compound; symmetry; case; method; remark; result
BaCaTi2O6; Pmm2; +2.4% biaxial strain in the (100) plane, other dimensions held; evGW@r²SCAN; -; calculated smallest direct gap 5.778 eV
Hf2Co6C; Fm-3m; -; DFT (PBEsol); doubtful; "elastic constant C11 354.5 GPa; Poisson's ratio (Hill average) 0.295; longitudinal speed of sound in a polycrystal 5.713 km/s"